Calculated properties

compound; symmetry; case; functional; remark; CBM effective mass [m_0]
AsP5; Cm, monoclinic; -; DFT-LDA; doubtful: the gap is so narrow that the bands may be inverted; 0.38
CdBa2P2; Cmc21, orthorhombic; -; GGA-PBEsol; -; 0.19
CaOBr; C2/m, monoclinic; nanosheet, 2 monolayers; DFT-LDA; -; 0.93
W2ZrO8; P-3m1, trigonal; -; DFT-LDA; -; 0.78
SnSiO4; P63mc; -; GGA-PBEsol; -; 0.48
Sn2MgO3; Pmmn, orthorhombic; nanosheet, 1L; r²SCAN+D3(BJ); -; 0.78
PtNiNa4Se4; Cm, monoclinic; -; GGA-PBEsol; -; 0.66
Ca3SO5; Imm2, orthorhombic; -; r²SCAN; -; 0.55